Calculated properties

Crystal  Symmetry  Case  Functional  Remark  Result
Sc3As2S  Immm, #71  -  DFT-PBEsol  -  density of states within about 0.2 eV of the Fermi level 0.293 states/eV per atom; shear modulus (Hill average) 64.76 GPa; Young's modulus (Hill average) 159.0 GPa; Poisson's ratio (Hill average) 0.227; longitudinal speed of sound in a polycrystal 6.291 km/s; transverse speed of sound in a polycrystal 3.737 km/s
V2O5  P-1, #2  Lu replacing vanadium (5-fold site), 1 out of 8  r2SCAN+rVV10  doubtful: it includes the strain energy of another functional's geometry  substitution energy 1.12 eV
Au5Ag2Zn5  C2/m, #12  neutral Zn-on-Au antisite defect (next to 2 Ag, 3 Au and 7 Zn), pure-element reservoirs, 36-atom supercell  DFT-PBEsol  -  formation energy 0.32 eV
RhSn4  I41/acd  (001) surface, 11.6 Å film  PET-MAD-S 1.6 (machine-learned potential)  -  surface energy 0.58 J/m²
BSiPN4  R3, #146  neutral vacancy on the P sublattice, pure-element reservoirs, 49-atom supercell  DFT (LDA)  doubtful: it includes the strain energy of another functional's geometry  formation energy 8.12 eV
Pd5CuIn2  Pbam, #55  Ag replacing Cu, 1 out of 4  DFT-PBEsol  -  density of states within about 0.4 eV of the Fermi level 0.450 states/eV per atom
LaNiCuGa  R3m  -  DFT-r2SCAN  -  formation energy -0.43 eV per atom
Sr2PdAg (0 1 0) surface  P21/m, #11  9.2 Å thick  DFT-r2SCAN  -  mean distance to the nearest neighbour 2.931 Å; distance between the film's outermost nuclei 6.895 Å; shortest distance between two atoms 2.737 Å
Sc2SiS  Cmcm, #63  Ge replacing Si, 1 out of 8  DFT-r2SCAN  -  substitution energy 0.00 eV
Ti3Mo2Si3C8  P3m1, #156  -  PET-OMAD-S (machine-learned potential)  -  elastic constant C44 37.67 GPa; Poisson's ratio (Hill average) 0.344
RbP2H3O6  P-1, #2  Se replacing P (site 2 of 2), 1 out of 4  mBEEF  -  net spin moment of the cell 1 μB; largest spin moment on one atom 0.241 μB
Ti4TaC4  I4/m, #87  neutral interstitial H, pure-element reservoirs, 36-atom supercell  OFR2  doubtful: it includes the strain energy of another functional's geometry  formation energy -0.64 eV
Hf2Ta2AlC3  P63/mmc, #194  Zr replacing Hf, dopant: Zr, 25%  DFT-r2SCAN  -  density of states within about 0.4 eV of the Fermi level 0.241 states/eV per atom
Ni2AuAgSn4  C2/m  -  DFT-r2SCAN  -  bulk modulus 100 GPa
In6Ga2N5As3  P3m1, #156  -  DFT-r2SCAN  -  density of states within about 0.4 eV of the Fermi level 0.096 states/eV per atom
MoO2 (1 1 0) surface  Fm-3m, #225  8.7 Å thick  r2SCAN+D3(BJ)-ATM  -  largest spin moment on one atom 1.444 μB